Relaxed structures from a DFT study of a Ga vacancy near the interface of SiO2 on GaN(1-100)

They can include metastable forms and reference structures, such as a clean host or a free molecule. Learned potentials proposed many of the starting structures, and made any amorphous part.

A periodic cell (Ga79H4N80O70Si35, charge +1), relaxed in r2SCAN:
268
Lattice="12.7344 0 0 0 10.3688 0 -0.7418 0.9081 25.2844" pbc="T T T"
N 10.938 4.728 0.431
Ga 10.955 2.763 0.643
N 4.626 4.86 0.65
Ga 1.434 8.079 0.609
N 1.5 10.068 0.62
Ga 1.457 2.827 0.7
N 7.765 4.618 0.733
N 1.446 4.778 0.661
Ga 7.783 8.036 0.71
Ga 10.968 7.964 0.652
N 10.893 9.917 0.669
Ga 4.669 2.91 0.836
Ga 4.598 8.079 0.806
N 4.673 10.036 0.846
N 7.755 10.004 0.945
Ga 7.817 2.723 1.053
Ga 12.533 5.469 1.442
Ga 12.554 0.268 1.513
N 12.56 2.219 1.619
Ga 9.384 5.387 1.555
Ga 3.018 5.509 1.587
N 12.585 7.42 1.598
Ga 3.032 0.306 1.696
N 3.043 2.256 1.683
Ga 6.22 5.442 1.67
N 9.388 7.335 1.652
N 2.961 7.449 1.674
N 6.204 7.386 1.702
Ga 9.403 0.229 1.766
Ga 6.196 0.28 1.864
N 6.18 2.219 1.9
N 9.506 2.177 1.867
N 12.577 4.833 3.321
Ga 12.612 2.892 3.433
N 3.02 4.836 3.429
N 9.393 4.793 3.444
Ga 12.55 8.041 3.434
N 12.519 10.028 3.417
Ga 3.042 2.882 3.49
N 6.201 4.806 3.519
Ga 6.192 8.005 3.537
Ga 9.39 7.977 3.491
Ga 2.98 8.052 3.497
N 2.991 10.004 3.506
N 6.18 9.954 3.637
N 9.402 9.957 3.578
Ga 6.215 2.86 3.677
Ga 9.437 2.866 3.665
N 1.435 2.228 4.349
Ga 11.017 5.394 4.317
Ga 1.411 5.485 4.316
Ga 1.381 0.277 4.366
Ga 7.808 5.415 4.417
Ga 4.588 5.455 4.407
N 1.384 7.429 4.408
N 4.568 7.398 4.428
N 7.797 7.363 4.438
N 10.993 7.351 4.42
Ga 7.795 0.217 4.487
Ga 4.564 0.257 4.468
Ga 10.982 0.285 4.462
N 4.581 2.21 4.475
N 7.854 2.176 4.56
N 11.114 2.37 4.681
Ga 1.379 2.893 6.144
N 11.121 2.886 6.114
N 11.061 4.505 6.128
N 7.796 4.711 6.25
N 1.41 4.83 6.158
N 4.578 4.796 6.242
Ga 1.362 8.043 6.246
Ga 10.939 8.021 6.246
N 1.313 10.019 6.215
Ga 4.542 2.845 6.284
Ga 4.551 8.016 6.269
Ga 7.771 7.973 6.278
N 7.731 9.934 6.305
N 4.515 9.965 6.278
N 10.862 10.008 6.27
Ga 7.824 2.738 6.422
N 12.339 2.372 6.889
Ga 12.451 0.295 7.113
N 2.902 2.204 7.128
Ga 9.403 5.299 7.132
Ga -0.171 5.395 7.113
Ga 2.977 5.454 7.134
N 9.393 7.278 7.142
Ga 9.267 0.3 7.212
N 6.122 2.168 7.19
Ga 6.185 5.395 7.163
N 6.152 7.35 7.168
N 2.944 7.403 7.193
N 12.52 7.357 7.173
Ga 2.916 10.616 7.162
Ga 6.108 10.583 7.183
Ga 9.218 2.741 8.926
Ga 12.391 2.866 8.881
N -0.25 4.798 8.95
N -0.253 9.986 8.933
Ga 2.905 2.84 8.951
Ga 6.103 2.813 9.014
N 9.334 4.705 8.965
N 2.928 4.795 8.955
N 6.144 4.764 8.997
Ga -0.209 8.013 9.029
Ga 6.118 7.984 9.013
Ga 9.345 7.969 8.972
N 6.097 9.932 8.994
N 9.298 9.935 8.994
N 2.912 9.97 8.982
Ga 2.932 8.025 9.055
N 1.259 2.182 9.759
N 10.848 2.173 9.837
N 4.494 2.167 9.86
Ga 4.529 5.425 9.878
Ga 7.746 5.362 9.931
Ga 10.897 5.391 9.924
Ga 1.342 5.456 9.886
N 7.747 7.317 9.851
N 10.931 7.348 9.928
Ga 1.326 10.581 9.906
Ga 4.503 10.576 9.915
Ga 7.678 10.588 9.895
Ga 10.899 10.582 9.889
N 7.669 2.172 9.971
N 4.518 7.373 9.976
N 1.364 7.4 10.053
Ga 1.303 2.857 11.576
Ga 7.744 7.999 11.643
Ga 4.502 2.826 11.664
Ga 10.877 2.831 11.712
N 1.318 4.819 11.681
N 4.523 4.782 11.674
N 1.334 9.926 11.725
N 4.486 9.938 11.728
N 7.678 9.943 11.681
N 10.907 9.933 11.697
Ga 7.664 2.81 11.829
N 7.755 4.75 11.794
N 10.868 4.775 11.762
Ga 4.539 8.004 11.849
Ga 10.926 7.983 11.76
Ga 1.375 8.005 12.005
N 2.874 2.208 12.468
N -0.234 2.133 12.556
N 9.303 2.12 12.614
Ga 2.938 5.398 12.642
N 6.218 7.308 12.601
N 9.297 7.397 12.639
Ga 9.287 10.555 12.585
N 6.04 2.114 12.724
Ga -0.253 5.356 12.721
Ga 6.108 5.354 12.655
Ga -0.249 10.533 12.67
Ga 6.089 10.521 12.673
Ga 2.906 10.599 12.703
Ga 9.315 5.417 12.805
N -0.276 7.307 12.888
N 3.06 7.352 13.097
H 9.371 2.399 13.597
Si 2.816 2.839 14.122
O 2.808 4.425 14.132
Si -0.036 2.745 14.2
O -0.238 4.328 14.215
O 5.939 4.38 14.179
O 6.062 9.511 14.191
O -0.265 9.603 14.243
O 9.14 9.75 14.182
H 2.815 10.255 14.176
Si 5.692 2.809 14.335
Si 6.344 7.939 14.253
Si 9.194 8.154 14.253
Si 12.125 8.061 14.505
O 9.485 5.028 14.575
O 1.431 2.26 14.724
O 4.193 2.321 14.774
O 5.178 7.049 14.932
Si 3.602 7.462 14.892
O 7.804 7.569 14.878
O 10.584 7.73 14.935
O 11.578 1.927 15.025
O 6.573 2.123 15.467
O 0.16 7.379 15.739
O 3.663 8.901 15.679
O 2.831 6.42 15.847
Si 9.356 4.708 16.153
O 7.895 4.101 16.434
Si 11.356 2.294 16.588
O 10.406 3.571 16.623
Si 7.244 2.696 16.818
O 8.225 1.474 17.134
O 0.05 2.675 17.229
O 9.549 5.88 17.249
Si 3.888 9.153 17.289
O 10.755 1.041 17.404
Si 0.087 7.576 17.365
Si 2.772 6.399 17.483
O 0.398 9.15 17.572
O 2.791 10.287 17.664
O 1.227 6.57 17.93
O 3.616 7.697 17.964
O 5.288 9.613 17.991
O 6.315 3.002 18.088
Si 9.341 1.087 18.196
O 3.413 5.087 18.166
O 11.459 7.278 18.154
Si 1.431 9.973 18.491
Si 10.097 6.54 18.617
Si 0.432 2.487 18.79
O 9.027 10.035 18.817
O 0.795 0.947 19.077
O 1.651 3.438 19.115
O 8.942 7.523 19.162
O 9.391 2.25 19.326
O 4.167 2.817 19.41
Si 3.102 4.019 19.355
Si 5.753 2.571 19.531
Si 5.636 9.852 19.587
O 11.933 2.945 19.709
O 1.827 8.984 19.685
O 6.065 1.022 19.811
O 10.432 5.601 19.922
Si 8.556 8.914 19.861
O 6.939 8.987 20.059
Si 10.592 2.406 20.408
O 4.31 9.583 20.503
O 6.409 3.407 20.765
O 3.116 4.688 20.82
Si 2.925 8.785 20.834
O 3.336 7.246 20.933
O 10.9 0.927 20.953
O 8.176 5.337 21.184
O 5.489 5.811 21.241
O 9.43 9.118 21.236
Si 9.78 5.087 21.322
O 10.109 3.505 21.485
Si 3.889 5.888 21.536
Si 6.704 4.78 21.559
O 12.077 9.015 21.792
Si 10.726 9.934 21.8
O 2.088 9.18 22.152
O 10.378 5.779 22.704
Si 0.608 9.319 22.795
O 3.513 5.802 23.125
O 0.358 10.908 23.13
O 6.714 4.658 23.189
O 10.57 10.461 23.323
O 8.259 11.08 23.849
O 2.68 0.946 23.873
O 5.498 11.133 23.924
O 8.302 6.593 23.965
Si 9.909 6.477 24.097
O 5.68 6.819 24.159
O 0.576 8.46 24.165
Si 9.793 1.071 24.304
Si 1.135 1.325 24.272
Si 6.935 5.831 24.27
O 10.137 2.637 24.417
O 0.812 2.886 24.385
Si 4.085 6.635 24.373
O 10.463 7.941 24.378
Si 4.088 1.343 24.525
O 3.527 8.119 24.527
H 7.097 8.747 24.488
Si 6.928 1.217 24.592
O 4.165 2.937 24.58
O 7.081 2.783 24.766
H 0.748 6.008 24.974

A periodic cell (Ga79H4N80O70Si35, charge +1), relaxed in r2SCAN:
268
Lattice="12.7344 0 0 0 10.3688 0 -0.7418 0.9081 25.2844" pbc="T T T"
N 10.902 4.707 0.402
Ga 10.922 2.737 0.578
Ga 1.432 2.804 0.645
N 1.413 4.756 0.643
N 4.583 4.848 0.621
Ga 10.944 7.943 0.633
Ga 1.408 8.049 0.59
N 10.866 9.896 0.641
N 1.481 10.038 0.584
N 7.719 4.615 0.69
Ga 7.746 8.024 0.68
Ga 4.608 2.892 0.785
Ga 4.561 8.068 0.794
N 4.637 10.021 0.817
Ga 7.74 2.709 0.943
N 7.714 9.992 0.9
Ga 12.496 5.434 1.43
Ga 12.539 0.24 1.474
N 12.54 2.194 1.54
Ga 9.343 5.372 1.515
Ga 6.177 5.436 1.64
Ga 2.979 5.489 1.579
N 9.352 7.316 1.615
N 12.56 7.38 1.573
Ga 9.363 0.212 1.717
Ga 2.999 0.287 1.676
N 2.996 2.24 1.667
N 9.427 2.161 1.734
N 2.93 7.429 1.668
N 6.171 7.378 1.68
Ga 6.16 0.271 1.828
N 6.123 2.21 1.828
N 12.522 4.797 3.324
Ga 12.567 2.846 3.365
N 2.977 4.815 3.425
N 9.343 4.791 3.405
Ga 9.346 7.971 3.449
Ga 12.551 8.007 3.403
N 12.545 9.966 3.361
Ga 2.984 2.861 3.481
Ga 9.341 2.858 3.528
N 6.157 4.808 3.488
Ga 2.952 8.033 3.491
Ga 6.161 8.008 3.514
N 9.354 9.925 3.522
N 2.975 9.99 3.49
Ga 6.145 2.861 3.596
N 6.155 9.956 3.607
N 10.979 2.116 4.188
Ga 1.363 5.442 4.325
Ga 10.955 5.43 4.276
Ga 1.362 0.249 4.359
Ga 7.775 0.228 4.45
Ga 10.976 0.183 4.369
N 1.369 2.21 4.362
N 7.774 2.193 4.448
Ga 7.765 5.439 4.383
Ga 4.551 5.452 4.394
N 1.364 7.385 4.407
N 4.546 7.395 4.422
N 7.766 7.375 4.418
N 10.965 7.382 4.375
Ga 4.545 0.251 4.453
N 4.541 2.207 4.454
Ga 1.38 2.86 6.178
Ga 7.73 2.858 6.249
N 1.367 4.801 6.181
N 4.557 4.799 6.234
N 7.753 4.795 6.228
N 10.933 5.037 6.183
Ga 1.382 8.017 6.242
Ga 10.957 7.991 6.231
N 1.37 9.969 6.202
N 10.951 9.967 6.218
Ga 4.546 2.849 6.266
Ga 4.546 8.023 6.265
Ga 7.748 8.01 6.255
N 4.544 9.974 6.271
N 7.756 9.959 6.272
N 2.944 2.198 7.143
Ga 2.957 5.438 7.141
N 6.15 2.198 7.169
Ga -0.178 5.435 7.17
Ga 6.151 5.434 7.159
Ga 9.314 5.426 7.183
N -0.192 7.391 7.209
N 2.954 7.387 7.202
N 6.145 7.381 7.171
N 9.36 7.383 7.164
Ga -0.206 10.561 7.159
Ga 2.945 10.609 7.163
Ga 6.147 10.606 7.167
Ga 9.366 10.562 7.162
N -0.049 2.123 7.253
N 9.149 2.115 7.32
Ga 2.95 2.838 8.971
Ga 6.154 2.841 9.005
Ga -0.254 2.859 9.024
N -0.23 4.8 8.997
N 2.946 4.795 8.97
N 6.164 4.793 8.995
N 9.346 4.791 9.011
Ga 6.136 8.018 9.015
Ga 9.366 8.012 9.009
N -0.214 9.958 8.998
N 2.947 9.972 8.991
N 6.141 9.968 8.987
N 9.35 9.963 9
Ga 9.334 2.857 9.093
Ga -0.181 8.013 9.077
Ga 2.952 8.026 9.064
N 1.357 2.177 9.863
N 4.552 2.184 9.867
Ga 4.55 5.441 9.886
Ga 1.372 5.457 9.924
N 7.757 7.358 9.869
Ga 1.372 10.577 9.947
Ga 4.542 10.592 9.916
Ga 7.73 10.62 9.889
Ga 10.939 10.604 9.927
N 7.722 2.21 9.976
N 10.922 2.2 9.964
Ga 7.751 5.409 9.958
Ga 10.924 5.423 9.971
N 4.544 7.39 9.984
N 10.949 7.369 9.963
N 1.398 7.399 10.087
Ga 4.542 2.843 11.673
Ga 1.366 2.869 11.654
N 1.351 4.83 11.725
N 4.552 4.8 11.684
Ga 7.766 8.033 11.661
N 4.523 9.956 11.732
N 7.715 9.977 11.683
N 10.94 9.954 11.738
Ga 7.699 2.834 11.848
Ga 10.932 2.849 11.815
N 7.777 4.774 11.809
N 10.899 4.795 11.812
Ga 10.952 8.005 11.794
N 1.376 9.931 11.766
Ga 4.566 8.021 11.859
Ga 1.408 8.011 12.037
N 2.94 2.221 12.524
N -0.171 2.144 12.623
N 6.242 7.331 12.618
Ga 9.316 10.581 12.613
N 6.075 2.135 12.729
N 9.326 2.146 12.665
Ga 2.976 5.411 12.668
Ga 6.135 5.377 12.67
N 9.315 7.42 12.661
Ga -0.209 10.544 12.711
Ga 6.124 10.541 12.679
Ga 2.953 10.61 12.73
Ga -0.221 5.369 12.769
Ga 9.334 5.44 12.828
N -0.249 7.32 12.919
N 3.091 7.365 13.116
H 9.355 2.416 13.651
Si 2.883 2.856 14.174
O 2.873 4.443 14.163
O 5.979 4.401 14.192
O 6.086 9.532 14.199
O 9.154 9.771 14.206
H 2.877 10.27 14.205
Si 0.026 2.755 14.262
Si 5.746 2.829 14.341
O -0.196 4.337 14.265
Si 6.364 7.96 14.27
Si 9.211 8.175 14.275
O -0.23 9.611 14.282
Si 12.147 8.071 14.533
O 9.469 5.018 14.592
O 1.498 2.288 14.789
O 4.261 2.343 14.828
Si 3.625 7.474 14.908
O 7.822 7.589 14.901
O 5.203 7.065 14.952
O 10.601 7.747 14.954
O 11.633 1.919 15.058
O 6.669 2.132 15.43
O 3.684 8.914 15.692
O 0.167 7.372 15.767
O 2.845 6.438 15.864
Si 9.357 4.702 16.169
O 7.897 4.119 16.505
Si 11.365 2.287 16.609
O 10.385 3.539 16.617
Si 7.273 2.682 16.823
O 8.256 1.461 17.129
O 9.602 5.882 17.242
O 0.043 2.71 17.255
Si 3.897 9.168 17.3
O 10.782 1.026 17.428
Si 0.097 7.588 17.389
Si 2.784 6.414 17.5
O 0.4 9.169 17.57
O 2.796 10.301 17.666
O 1.241 6.589 17.955
O 3.629 7.712 17.978
O 5.293 9.631 18.005
O 6.299 2.931 18.068
Si 9.357 1.064 18.201
O 3.422 5.096 18.178
O 11.474 7.296 18.192
Si 1.433 9.993 18.487
Si 10.114 6.536 18.624
Si 0.427 2.507 18.812
O 9.029 10.01 18.808
O 0.807 0.969 19.079
O 1.632 3.475 19.133
O 8.934 7.499 19.156
O 9.39 2.226 19.332
Si 3.106 4.007 19.348
O 4.141 2.778 19.36
Si 5.728 2.545 19.519
Si 5.631 9.839 19.608
O 11.928 2.94 19.739
O 1.818 9.003 19.68
O 6.044 1.01 19.862
O 10.435 5.583 19.921
Si 8.551 8.891 19.853
O 6.937 8.971 20.06
Si 10.584 2.385 20.419
O 4.308 9.538 20.519
O 6.363 3.427 20.73
O 3.164 4.634 20.828
Si 2.91 8.754 20.821
O 3.282 7.201 20.872
O 10.897 0.902 20.951
O 8.164 5.324 21.157
O 5.486 5.849 21.222
O 9.421 9.09 21.226
Si 9.765 5.068 21.311
O 10.084 3.485 21.487
Si 6.683 4.793 21.529
Si 3.884 5.881 21.514
O 12.063 8.972 21.771
Si 10.72 9.901 21.787
O 2.075 9.119 22.149
O 10.355 5.761 22.693
Si 0.591 9.272 22.778
O 3.487 5.809 23.098
O 0.336 10.863 23.1
O 6.685 4.675 23.159
O 10.553 10.421 23.309
O 2.655 0.896 23.83
O 8.233 11.044 23.818
O 8.274 6.603 23.938
O 5.455 11.09 23.882
Si 9.882 6.468 24.077
O 5.639 6.834 24.132
Si 1.117 1.287 24.235
Si 6.899 5.853 24.234
O 0.549 8.416 24.15
Si 9.767 1.038 24.273
O 0.81 2.852 24.337
O 10.11 2.604 24.358
Si 4.046 6.637 24.352
O 10.445 7.926 24.358
Si 6.887 1.179 24.538
Si 4.052 1.312 24.487
O 4.106 2.908 24.534
O 3.481 8.117 24.514
H 7.059 8.737 24.458
O 7.008 2.753 24.669
H 0.709 6.012 24.964

A periodic cell (Ga79H4N80O70Si35, charge -3), relaxed in r2SCAN:
268
Lattice="12.7344 0 0 0 10.3688 0 -0.7418 0.9081 25.2844" pbc="T T T"
N 10.897 4.713 0.403
Ga 10.91 2.727 0.615
N 4.583 4.846 0.619
Ga 1.392 8.05 0.622
N 10.853 9.898 0.648
N 1.476 10.038 0.584
Ga 1.415 2.799 0.67
N 7.71 4.623 0.684
N 1.41 4.755 0.654
Ga 10.935 7.941 0.672
Ga 7.748 8.023 0.708
Ga 4.601 2.88 0.806
Ga 4.556 8.066 0.821
N 4.63 10.02 0.822
Ga 7.736 2.703 0.94
N 7.705 9.992 0.899
Ga 12.527 0.255 1.527
N 12.542 2.197 1.525
Ga 12.494 5.414 1.493
Ga 9.345 5.356 1.574
Ga 2.969 5.478 1.607
N 9.342 7.307 1.617
N 12.557 7.371 1.573
Ga 2.99 0.288 1.702
N 2.991 2.237 1.669
N 9.386 2.172 1.696
Ga 6.176 5.427 1.672
N 2.926 7.422 1.668
N 6.163 7.371 1.684
Ga 9.355 0.235 1.758
Ga 6.158 0.271 1.849
N 6.115 2.211 1.824
N 12.516 4.776 3.332
Ga 12.487 2.8 3.44
N 2.98 4.805 3.427
N 9.347 4.761 3.409
Ga 12.531 8.002 3.432
N 12.553 9.945 3.36
Ga 2.965 2.847 3.51
N 6.155 4.795 3.491
Ga 2.938 8.021 3.514
Ga 6.17 7.996 3.539
Ga 9.361 7.968 3.478
N 9.343 9.908 3.524
N 2.976 9.975 3.491
Ga 6.168 2.843 3.618
Ga 9.427 2.798 3.571
N 6.15 9.943 3.606
N 10.987 2.101 4.247
Ga 1.341 5.406 4.348
Ga 1.348 0.245 4.376
Ga 10.97 0.255 4.41
N 1.375 2.194 4.361
N 4.544 2.196 4.442
N 7.776 2.176 4.439
Ga 4.55 5.435 4.406
Ga 7.788 5.399 4.404
Ga 10.953 5.378 4.388
N 7.764 7.346 4.418
N 1.362 7.359 4.407
N 4.543 7.381 4.421
N 10.963 7.367 4.351
Ga 4.543 0.243 4.465
Ga 7.784 0.223 4.467
Ga 1.288 2.806 6.224
N 1.371 4.774 6.185
N 4.557 4.791 6.235
N 7.752 4.766 6.231
N 10.938 4.949 6.189
Ga 10.954 7.941 6.233
N 1.373 9.943 6.197
N 10.947 9.901 6.223
Ga 4.546 2.833 6.27
Ga 7.818 2.801 6.288
Ga 1.361 8.005 6.253
Ga 4.545 8.011 6.272
Ga 7.766 7.996 6.265
N 7.75 9.93 6.27
N 4.543 9.957 6.276
Ga 9.383 0.261 7.148
Ga 12.502 0.266 7.137
N 2.963 2.192 7.13
Ga 2.937 5.411 7.126
Ga 6.173 5.406 7.141
Ga 9.396 5.36 7.125
Ga 12.479 5.369 7.118
Ga 2.926 10.617 7.143
Ga 6.165 10.614 7.149
N -0.092 2.11 7.227
N 6.131 2.192 7.153
N -0.174 7.361 7.22
N 2.957 7.367 7.203
N 6.141 7.36 7.17
N 9.34 7.355 7.173
N 9.186 2.098 7.297
Ga -0.247 2.804 8.918
Ga 2.936 2.813 8.944
Ga 6.175 2.815 8.976
Ga 9.347 2.805 8.982
N -0.22 4.773 9.002
N 2.95 4.78 8.974
N 6.164 4.777 8.996
N 9.346 4.766 9.011
Ga -0.187 8.003 9.038
Ga 2.948 8.016 9.044
Ga 6.145 8.009 8.994
Ga 9.366 7.999 8.973
N -0.214 9.934 9.005
N 9.354 9.935 9.012
N 2.948 9.96 8.987
N 6.145 9.958 8.985
N 1.374 2.173 9.895
N 4.557 2.178 9.867
Ga 1.356 5.432 9.893
Ga 4.553 5.425 9.859
Ga 7.772 5.385 9.918
Ga 10.928 5.386 9.925
N 7.753 7.34 9.871
Ga 1.359 10.588 9.909
Ga 4.545 10.59 9.885
Ga 7.751 10.631 9.854
Ga 10.942 10.599 9.891
N 7.716 2.207 10.004
N 10.93 2.183 9.962
N 10.95 7.341 9.956
N 4.545 7.38 9.983
N 1.404 7.38 10.089
Ga 4.544 2.837 11.649
Ga 1.376 2.864 11.635
Ga 7.768 8.03 11.632
N 1.358 4.829 11.73
N 4.557 4.799 11.682
Ga 10.949 7.999 11.748
N 10.944 9.944 11.737
N 4.525 9.955 11.726
N 7.714 9.972 11.678
Ga 7.706 2.827 11.818
Ga 10.933 2.835 11.76
N 7.779 4.773 11.813
N 10.903 4.786 11.813
Ga 4.572 8.021 11.827
N 1.383 9.928 11.76
Ga 1.399 8.008 11.981
N 2.951 2.228 12.545
N -0.166 2.141 12.631
Ga 2.978 5.407 12.646
Ga 6.142 5.372 12.645
N 6.244 7.332 12.622
Ga 9.32 10.58 12.581
N 6.071 2.137 12.745
N 9.332 2.143 12.663
Ga -0.222 5.36 12.74
N 9.316 7.418 12.656
Ga -0.206 10.539 12.68
Ga 6.129 10.544 12.652
Ga 2.953 10.612 12.707
Ga 9.341 5.434 12.791
N -0.247 7.317 12.912
N 3.106 7.363 13.122
H 9.368 2.41 13.647
Si 0.034 2.763 14.241
Si 2.89 2.869 14.172
O 5.978 4.416 14.199
O 2.884 4.457 14.168
Si 9.218 8.181 14.248
O 6.09 9.544 14.198
O 9.165 9.777 14.196
H 2.883 10.291 14.189
Si 5.74 2.842 14.328
O -0.198 4.345 14.27
Si 6.374 7.971 14.254
O -0.227 9.617 14.281
Si 12.146 8.075 14.497
O 9.461 5.048 14.596
O 1.503 2.315 14.81
O 4.262 2.371 14.864
Si 3.635 7.478 14.871
O 7.83 7.609 14.903
O 5.217 7.096 14.981
O 10.603 7.757 14.953
O 11.651 1.932 15.076
O 6.667 2.166 15.441
O 3.666 8.916 15.688
O 0.162 7.382 15.756
O 2.858 6.453 15.859
Si 9.36 4.734 16.158
O 7.899 4.163 16.534
Si 11.369 2.32 16.605
O 10.377 3.561 16.625
Si 7.266 2.726 16.818
O 8.25 1.509 17.153
O 0.032 2.75 17.282
O 9.618 5.899 17.255
Si 3.9 9.171 17.279
O 10.784 1.064 17.441
Si 0.1 7.604 17.364
Si 2.79 6.431 17.481
O 0.408 9.184 17.562
O 2.81 10.312 17.668
O 1.247 6.609 17.943
O 3.636 7.723 17.98
O 5.296 9.639 17.993
O 6.288 2.971 18.068
Si 9.36 1.111 18.211
O 3.416 5.111 18.174
O 11.489 7.318 18.197
Si 1.443 10.001 18.479
Si 10.126 6.563 18.628
Si 0.429 2.519 18.825
O 9.022 10.058 18.818
O 0.814 0.977 19.07
O 1.644 3.475 19.143
O 8.946 7.541 19.139
O 9.401 2.272 19.342
O 4.149 2.815 19.388
Si 3.106 4.037 19.357
Si 5.738 2.575 19.522
Si 5.628 9.86 19.593
O 1.827 9.008 19.669
O 6.047 1.031 19.835
O 11.948 2.95 19.776
O 10.442 5.625 19.936
Si 8.557 8.924 19.853
O 6.938 8.994 20.046
Si 10.588 2.41 20.443
O 4.304 9.575 20.503
O 6.39 3.436 20.733
O 3.138 4.682 20.826
Si 2.912 8.777 20.827
O 10.882 0.916 20.945
O 3.32 7.235 20.874
O 8.168 5.344 21.135
O 5.483 5.837 21.206
O 9.422 9.112 21.222
Si 9.77 5.109 21.335
O 10.092 3.522 21.491
Si 6.696 4.804 21.544
Si 3.887 5.904 21.535
O 12.061 9.002 21.771
Si 10.715 9.925 21.812
O 2.062 9.139 22.134
O 10.359 5.797 22.7
Si 0.585 9.302 22.799
O 3.472 5.83 23.1
O 0.336 10.892 23.094
O 6.703 4.683 23.154
O 10.537 10.454 23.31
O 2.649 0.879 23.825
O 8.216 11.057 23.817
O 8.271 6.596 23.904
O 5.434 11.076 23.875
Si 9.876 6.48 24.12
O 5.631 6.818 24.082
O 0.554 8.439 24.15
Si 9.745 1.05 24.309
Si 1.118 1.293 24.263
O 10.086 2.615 24.349
O 0.837 2.862 24.333
Si 6.902 5.86 24.256
Si 4.047 6.64 24.378
O 10.415 7.955 24.353
Si 4.04 1.304 24.505
O 4.068 2.902 24.531
O 3.499 8.127 24.511
H 7.03 8.728 24.479
Si 6.864 1.177 24.553
O 6.924 2.752 24.644
H 0.7 6.018 24.979
